First-principles data

MnP-type NiSi with Sn substituted on Ni sites at the (110) twin boundary, segregation site: most open Ni, boundary area per solute atom = 0.68 nm² by DFT-r2SCAN (remark: not checked against measurements) → segregation energy E_seg (zero: solute substituting in bulk NiSi, negative: bound) -0.80 eV